DFT results

| Crystal | Space group | Case | Theory | Remark | Result |
|---|---|---|---|---|---|
| RhAl | Pm-3m | Ge migration by the vacancy mechanism, on Rh's site, paired with a vacancy of Rh, rich limits set by the pure elements or spontaneous vacancies, ignoring other compounds | PBEsol on r2SCAN geometries | the same calculation in r2SCAN missed its lab check; an upper bound; diffusion in real samples may be far faster | diffusion activation energy at the equilibrium vacancy concentration under Rh-rich conditions 5.19 eV; diffusion activation energy at the equilibrium vacancy concentration under Al-rich conditions 3.26 eV |
| niobium disilicide | P6222 | niobium vacancy migration, self-diffusion, chemical potentials bounded by the elemental phases or spontaneous vacancy formation, competing compounds not considered | RPBE on r2SCAN geometries | the same calculation in r2SCAN missed its lab check; an upper bound; diffusion in real samples may be far faster | diffusion activation energy at the equilibrium vacancy concentration under Nb-rich conditions 8.08 eV; diffusion activation energy at the equilibrium vacancy concentration under Si-rich conditions 6.50 eV |
| ruthenium monosilicide | Pm-3m | vanadium diffusion by exchange with a vacancy, Ru-substitutional, in a pair with V_Ru, rich limits at Δμi = 0 or zero vacancy formation energy, whichever is reached first, without other compounds | RPBE on r2SCAN geometries | the same calculation in r2SCAN missed its lab check; an upper bound; diffusion in real samples may be far faster | diffusion activation energy at the equilibrium vacancy concentration under Ru-rich conditions 4.19 eV; diffusion activation energy at the equilibrium vacancy concentration under Si-rich conditions 3.72 eV |
| NbAl3 | I4/mmm | Rh migration by the vacancy mechanism, on Al's site, paired with a vacancy of Al, rich limits set by the pure elements or spontaneous vacancies, ignoring other compounds | PBEsol on r2SCAN geometries | the same calculation in r2SCAN missed its lab check; diffusion in real samples may be far faster | diffusion activation energy at the equilibrium vacancy concentration under Nb-rich conditions 3.70 eV; diffusion activation energy at the equilibrium vacancy concentration under Al-rich conditions 4.26 eV |